Computed values

## InGaZnO4 with an amorphous structure, In atom (bonded to 5 O; to 6 O without the defect; 2.34 Å from the defect) at an O vacancy (charge +2; the missing O was bonded to 2 In and 2 Zn; nearest metals Zn at 2.1 Å, In at 2.3 Å, In at 2.4 Å, Zn at 2.6 Å and Ga at 3.2 Å)
r2SCAN meta-GGA results
remark: not checked against measurements; a learned potential made the glass; without the cell's charged background, about 0.2 eV higher per unit of positive charge; with the core hole its sign may differ
initial-state In 1s binding energy relative to the average for indium in the defect-free film: 0.53 eV
In 1s BE shift (initial state only, same atom, defective minus pristine): 0.43 eV